Task: estimate the HSE06+D3 result for KTiF4 (space group P4/mmm, tetragonal).
Answer: total magnetic moment per atom 0.00 Bohr magnetons per atom

Task: estimate the r2SCAN+U result for NiCoSiO4 (space group Imma, orthorhombic).
Answer: total magnetic moment per atom 0.00 Bohr magnetons per atom

Task: estimate the optB86b-vdW result for SrPbAu4S4 (space group C2, monoclinic).
Answer: total magnetic moment per atom 0.00 Bohr magnetons per atom

Q: What does r2SCAN+rVV10 give for manganese(II) iodide (MnI2) (space group Ibam, orthorhombic)?
A: The total magnetic moment per atom is 0.00 Bohr magnetons per atom.

Task: estimate the r2SCAN+rVV10 result for SrCdSe2 (space group R3m, rhombohedral).
Answer: total magnetic moment per atom 0.00 Bohr magnetons per atom

Q: What does PBE0 give for RbKMgF4 (space group I4mm)?
A: The total magnetic moment per atom is 0.00 Bohr magnetons per atom.

Q: What does r²SCAN give for LuB3C3 (space group R-3c, rhombohedral)?
A: The total magnetic moment per atom is 0.00 Bohr magnetons per atom.

Q: What does r2SCAN+rVV10 give for SrScF5 (space group C2/c)?
A: The total magnetic moment per atom is 0.00 Bohr magnetons per atom.

Task: estimate the r2SCAN+U result for AgFePdF6 (space group Pmma, orthorhombic).
Answer: total magnetic moment per atom 0.00 Bohr magnetons per atom

Q: What does r2SCAN+U give for KU2O6 (space group P42/mmc, tetragonal) (remark: the magnetic order is undecided)?
A: The total magnetic moment per atom is 0.11 Bohr magnetons per atom.

Task: estimate the r²SCAN result for ScZrPt2 (space group Amm2).
Answer: total magnetic moment per atom 0.00 Bohr magnetons per atom

Q: What does r2SCAN+rVV10 give for SrZrSe2S (space group Pnma, orthorhombic)?
A: The total magnetic moment per atom is 0.00 Bohr magnetons per atom.

Task: estimate the r2SCAN+U+rVV10 result for MnBr2·2H2O (space group C2/m).
Answer: total magnetic moment per atom 0.00 Bohr magnetons per atom

Task: estimate the r2SCAN+rVV10 result for CrVTe2I (space group Pnma).
Answer: total magnetic moment per atom 1.20 Bohr magnetons per atom

Task: estimate the GGA-PBE result for gallium phosphate (GaPO4) (space group P-1, triclinic).
Answer: total magnetic moment per atom 0.00 Bohr magnetons per atom

Task: estimate the r2SCAN+U+rVV10 result for Mn2(PO4)(OH)·5H2O (space group P1, triclinic).
Answer: total magnetic moment per atom 0.00 Bohr magnetons per atom